When Rh at the Σ11 (332)[11̄0] STGB in bcc Mo (one solute per 0.93 nm² of boundary area) is calculated with DFT-PBEsol (remark: the same calculation in r2SCAN missed its lab check), the segregation energy at the most stable site, relative to a substitutional site in bulk Mo (negative = favorable segregation) is -1.52 eV.